DFT results

r²SCAN ΔSCF on r²SCAN+rVV10 geometries predicts that a surface O atom (bonded to H and Hf, and to Si of the adsorbate; 0.2 Å above the adsorbate-free surface's top heavy atom) beside intact adsorbed SiF2 on hydroxylated ($\bar{1}$11) face of monoclinic-phase HfO$_{2}$ bearing 2.3 terminal and 2.3 bridging OH groups per square nanometer (adsorption density 0.76 nm⁻²) (remark: its lab check passed, but had no case like this) has an E$_{B}$(O 1s) (adsorbate-free surface E$_{vac}$ = 0, calibrated to one experimental line) of 538.25 eV, an O 1s chemical shift referenced to the substrate's own O 1s line of 3.04 eV, an initial-state contribution to the O 1s core-level shift relative to the substrate peak of 1.64 eV and a final-state (screening) contribution to the O 1s binding energy shift from the substrate line of 1.40 eV.